1. C$_{10}$H$_{2}$N$_{4}$O$_{8}$Pb$_{3}$ in C2/c: r2SCAN+rVV10 modulus of hydrostatic compression 21.1 GPa
2. AgPdZr in P6$_{3}$/mmc: DFT (r2SCAN) density 9.35 g/cm³
3. SrCaFeSnO6 in F-43m: r2SCAN+U magnetization 0.38 T, spin polarisation at the Fermi level 100 %
4. MnLi$_{4}$Si$_{2}$O$_{7}$ in Cc: r2SCAN+U ΔE$_{f}$ -2.69 eV/atom
5. Fe3RhIr3 in P63/m: DFT (r2SCAN) size of the spin moment per iron atom with spin-orbit interaction included 3.15 μ_B
6. Sc$_{4}$Sb$_{3}$As in Cmmm: DFT (r2SCAN) nearest-neighbour Sc–As distance 2.81 angstrom, nearest-neighbour Sc–Sb distance 2.89 angstrom
7. GaScAg$_{2}$Se$_{4}$ in I$\bar{4}$: r2SCAN+rVV10 per-atom electron population of the occupied Ga(4p) states 1.7, per-atom electron population of the occupied Se(4p) states 4.7, occupied Se 4p band centre relative to the VBM -2.35 eV
8. Ho2NiSn6 in Cmmm: DFT (r2SCAN) ΔE$_{f}$ -0.48 eV/atom
9. GaLa$_{3}$OS$_{5}$ in Pnma: DFT (r2SCAN) effective mass of electrons along the crystallographic b axis 0.38 m_0, electron effective mass along a 0.50 m_0, conduction-band effective mass along c 1.3 m_0
10. ZrFe10B3 in Fm-3m: DFT (r2SCAN) Zr magnetic moment -0.49 μ_B, B magnetic moment -0.22 μ_B
11. Ir$_{3}$Y$_{2}$Ge in P6$_{3}$/mmc: DFT (r2SCAN) (remark: metallic, and in good metals electrons carry most of the heat) ratio of bulk to shear moduli (K/G) 2.25, longitudinal sound velocity v$_{L}$ 4.72 km/s, transverse sound velocity 2.50 km/s, mean sound velocity v$_{m}$ 2.79 km/s, Debye temp. 318 K, minimal lattice thermal conductivity (k$_{min}$) 0.79 W/mK
12. SrCaInN in Cmcm: DFT (r2SCAN) G-modulus 28.7 GPa, E 70.3 GPa, Poisson ratio (ν) 0.23, density 4.37 g/cm³, modulus of hydrostatic compression 41.1 GPa, universal anisotropy index A^U 0.58